First-principles data

Formula & Space group & System & Theory & Remark & Result & measured \\
\hline
(100) monoclinic Mo3Ti2 surface & C2/m & 6.3 Å thick layer & PBEsol & - & surface energy 2.6 J m⁻² & - \\
AgAl6 & R-3 & (11-20) surface, 3.8 Å film & PBEsol & - & surface energy 1.0 J m⁻² & - \\
K2PtCl4 & P4/mmm & Sb substituting for Pt, 1 in 4 & r²SCAN+D3(BJ)-ATM & - & calculated widest gap in the density of states around E_F 1.161 eV; calculated E_LUMO − E_HOMO 1.161 eV & - \\
tetragonal NiCoHfSi2 & I-4m2 & - & PBE & - & DOS near E_F (about ±0.2 eV) 0.770 states/eV per atom & - \\
tetragonal CdTi & P4/nmm & - & PBE & - & DOS near E_F (about ±0.2 eV) 0.581 states/eV per atom & - \\
rhombohedral GeSb2Se4 & R3m & two-dimensional crystal, 2-layer slab & LDA & doubtful & work function Φ 5.9 eV & - \\
monoclinic ordered In0.75Ga0.25Se0.75S0.25 & Cm & two-dimensional crystal, 2-layer slab & PBE+D4 & doubtful & electron affinity χ 4.3 eV & - \\
hexagonal CuNi & P-6m2 & Co_{Cu}, 8.33% Co substitution & LDA & doubtful & largest atomic spin magnetic moment 1.621 μB & - \\
(100) tetragonal Rh2FeSb surface & I4/mmm & 8.1 Å thick layer & revPBE & doubtful: it includes the strain energy of another functional's geometry & surface energy 1.3 J m⁻² & - \\
trigonal ordered Hf0.5Zr0.125Ti0.375S2 & P-3m1 & Hf_{i}^{0}, calculated in a cell of 24 atoms & optB88-vdW & doubtful & net spin magnetization integrated over the cell 0.341 μB; largest atomic spin magnetic moment 0.083 μB & - \\
BaCu2As2 & I4/mmm & (101) surface, 11.8 Å film & MS2 & - & work function Φ 4.4 eV & - \\
monoclinic Cu3Ni & C2/m & - & LDA & - & calculated E_gap 0.0 eV & Cu0.75Ni0.25 (alloy, Fm-3m): band gap = 0 eV (metallic, no gap) \\
H2NiO2 & P-3m1 & sheet, 3 layers & rev-vdW-DF2 & - & ionization energy 2.6 eV & - \\
delta-Ni2Al3 & - & - & PBE & - & DOS near E_F (about ±0.2 eV) 0.269 states/eV per atom & - \\
(100) orthorhombic VWO4 surface & Cmmm & 9.9 Å thick layer & r2SCAN & not the ground state; doubtful & work function Φ 4.6 eV & - \\
(010) monoclinic AlBN2 surface & Cm & 5.4 Å thick layer & HSE06@PBE & - & electron affinity χ 2.6 eV & - \\
rock-salt HfC & Fm-3m & (001) surface, 13.9 Å film & PBEsol & - & mean nearest-neighbor separation 2.261 angstrom; film thickness measured between the outermost atomic centers 11.55 angstrom; shortest interatomic distance 2.206 angstrom & - \\
cubic Laves phase Al2Lu & - & H_{i}^{0}, calculated in a cell of 24 atoms & r2SCAN & - & largest host-atom relaxation distance 0.073 angstrom & - \\
(110) zinc-blende Si0.5Ge0.5 surface & - & film thickness: 3.9 Å, termination: H & PBE0@PBE & - & ionization energy 5.7 eV & - \\
(110) tetragonal Ti4CN3 surface & P4/mmm & 8.5 Å thick layer & WC & doubtful: it includes the strain energy of another functional's geometry & surface energy 1.6 J m⁻² & - \\
orthorhombic ordered Ga0.75Al0.25P & Pmm2 & Ga_{i}^{0}, 32-atom cell, μ_i = μ_i(pure element) & PBE+D3(BJ) & doubtful: it includes the strain energy of another functional's geometry & energy of formation 3.7 eV & - \\
tetragonal ordered Sc0.5In0.25Ga0.25N & I4/mmm & - & MACE-MPA-0 (machine-learned potential) & - & isotropic shear modulus μ (Hill approximation) 112.0 GPa; VRH Young's modulus 279.4 GPa; energy of mixing ΔE_mix (reference states: ScInN2 and ScGaN2, both in space group P4/mmm) 3.342 meV per atom & - \\
Zn5SeTe4 & R3m & (11-20) surface, 6.4 Å film & r2SCAN & - & mean nearest-neighbor separation 2.541 angstrom; film thickness measured between the outermost atomic centers 4.699 angstrom; shortest interatomic distance 2.385 angstrom & - \\
Bi3SbAs2Se3Te6 & - & two-dimensional crystal & r2SCAN & - & mixing energy relative to isostructural BiSbSeTe2 and BiAsSeTe2 sheets 8.234 meV per atom & - \\
(10-10) hexagonal Sn2CGe surface & P6_3mc & 10.1 Å thick layer & PBE & - & DOS near E_F (about ±0.2 eV) 0.504 states/eV per atom & - \\
tetragonal SnTiHf2Pb4O12 & I4mm & - & MACE-MPA-0+D3(BJ) (machine-learned potential) & - & V/N 14 A^3/atom & - \\
monoclinic ordered Sn0.25Ge0.25Si0.5O2 & C2 & - & LDA & - & hole effective mass (harmonic mean over directions) 2.581 m_e; isotropic shear modulus μ (Hill approximation) 22.79 GPa; VRH Young's modulus 48.36 GPa; highest zone-center phonon frequency of the computed cell 1074 cm^-1 & - \\
CsK2TeH & P4/mmm & - & PET-OMat-S (machine-learned potential) & - & V/N 36 A^3/atom & - \\
tetragonal ZrOS & P4/nmm & neutral Zr vacancy, 24-atom cell, from the pure elements & PBE & - & energy of formation 10.0 eV & - \\
(100) tetragonal BiAgOTe surface & P4/nmm & 8.1 Å thick layer & PBEsol & - & mean nearest-neighbor separation 2.439 angstrom; film thickness measured between the outermost atomic centers 6.423 angstrom; shortest interatomic distance 2.118 angstrom & - \\
rhombohedral ordered Sc0.5In0.25Al0.25N & R-3m & - & LDA & - & electron band mass 0.50 m_e & - \\
SrAg4PSb & R3m & neutral Sb vacancy, 28-atom cell & LAK & - & DOS near E_F (about ±0.4 eV) 0.148 states/eV per atom & - \\